{"formula": "zircon-type HfSiO4", "case": "lanthanum–silicon defect pair (La_{Hf}–Si_{Hf}), charge -2, spin 1/2, about C1 symmetry, nucleus: O with 1 Si at 1.63 Å and 1 Hf at 2.09 Å, 2.2 Å from the atom with the most spin", "xc": "HSE06 hybrid DFT", "principal ¹⁷O hyperfine value (smallest in size) [MHz]": -35.1, "principal ¹⁷O hyperfine value (middle in size) [MHz]": -35.2, "principal ¹⁷O hyperfine value (largest in size) [MHz]": -60.1, "core-polarization part of the isotropic ¹⁷O hyperfine coupling [MHz]": 6.04}